Calculated properties

Formula; Symmetry; Functional; Linear dichroism of the C K edge [Mb]; Depth of the C K edge's first peak under the conduction band by the Bethe-Salpeter equation [eV]
CCl2F2; Fdd2; BSE on r2SCAN; 21.30; 5.2
alpha-CF4; C2/c; BSE on r2SCAN; 1.52; 6.1
Ho₂O₂(CN₂); P-3m1, no. 164; BSE on r2SCAN; 21.40; 3.1
B4C; Cm; BSE on r2SCAN; 6.80; 0.6